Calculated properties

Formula	Space group	Case	Functional	Remark	N(E) within ~0.2 eV of EF [states/eV per atom]
tetragonal Ti3MoGa2	P4/mmm, #123	(110)-oriented surface, 6.8 Å thick film	r2SCAN+SOC	-	1.058
tetragonal SrZn2AlSi	I4mm, #107	(100)-oriented surface, 6.4 Å thick film	r2SCAN meta-GGA	doubtful	0.425